Calculated properties

When substitutional Zr on the Ta site in rhombohedral TaMo₆ [R3̄, no. 148] (substituted fraction x = 1/5) is calculated with PBEsol, the ΔE_sub is 0.44 eV.

When SnPtS4 [C2/m] is calculated with rev-vdW-DF2, the mean atomic volume is 20.9 Å^3/atom.